Task: estimate the r2SCAN+rVV10 result for the etch step *OH + *OH → *O + H2O(g) (H2O forming from OH and a neighbouring OH; once the site has reacted with 2 HBr) on bare bixbyite In2O3(111) (1.78 nm² cell) (remark: the initial surface may have a lower form).
Answer: highest occupied level of the slab (before the step, relative to vacuum) -6.45 eV and lowest unoccupied level of the slab (before the step, relative to vacuum) -5.03 eV